DFT results

compound  space group  system  method  remark  substitution energy [eV]
CdCu2S2Se2Sn  Fmm2  Se-site As (AsSe), substituted fraction x = 1/8  PET-OMat-S (machine-learned potential)  -  1.0
LaSSbZn  R-3m  La-site Ca (CaLa), substituted fraction x = 1/8  AM05  doubtful: it includes the strain energy of another functional's geometry  1.3
stannite CdCu2Se4Sn  I-42m  Sn-site Hf (HfSn), substituted fraction x = 1/4  PET-MAD-S 1.6 (machine-learned potential)  -  -2.1
BGaO4Pb  Pnma  Ga-site Ge (GeGa), substituted fraction x = 1/4  DFT-HSE06  doubtful: it includes the strain energy of another functional's geometry  2.3
InPd3  Pm-3m  In-site Cr (CrIn), substituted fraction x = 1/8  DFT-HSE06  doubtful  1.5
Ti2Pt2NiCuAl2  P-4m2  Ga substituting for Ni, 1 in 4  N12  -  0.4
SSe5Zn6  Pmm2  Zn-site Cd (CdZn) (site 3 of 4), substituted fraction x = 1/24  DFT-PBEsol  -  0.3
CdCsHgRbSb2  P3m1  Hg-site In (InHg), substituted fraction x = 1/4  DFT-HSE06  doubtful: it includes the strain energy of another functional's geometry  0.6